r2SCAN gives Sc₅Se₇ (C2/m, monoclinic) a density of 4.84 g/cm³, an energy above competing phases of 67 meV/atom, a cohesive energy of 5.05 eV/atom and a states at Fermi level of 0.23 per eV per atom.
r2SCAN+rVV10 gives AlCl₆Mn (P1, triclinic) a density of 2.71 g/cm³, an energy above competing phases of 10 meV/atom and a cohesive energy of 3.51 eV/atom.
r2SCAN gives La2Ir3Ge5 (Ibam) a density of 10.67 g/cm³, an energy above competing phases of -11 meV/atom, a cohesive energy of 5.70 eV/atom and a states at Fermi level of 0.36 per eV per atom.
r2SCAN0 gives F₃₂Hg₇NiRb₁₆ (Pmmm, orthorhombic) a density of 5.16 g/cm³ and an energy above competing phases of 7 meV/atom.
r2SCAN gives Pt₅Y₃ (P-62m, hexagonal) a density of 12.78 g/cm³, an energy above competing phases of -9 meV/atom, a cohesive energy of 6.36 eV/atom and a states at Fermi level of 0.35 per eV per atom.
r2SCAN gives BaNa₂Si₄ (Ima2, orthorhombic) a density of 2.68 g/cm³, an energy above competing phases of -5 meV/atom and a cohesive energy of 3.51 eV/atom.
r2SCAN predicts that Ag₂BaSiTe₄ (I222, orthorhombic) has a density of 5.68 g/cm³, an energy above competing phases of 4 meV/atom and a cohesive energy of 3.33 eV/atom.
r2SCAN predicts that Ge₂InO₇Tb (C2, monoclinic) has a density of 5.96 g/cm³ and an energy above competing phases of 9 meV/atom.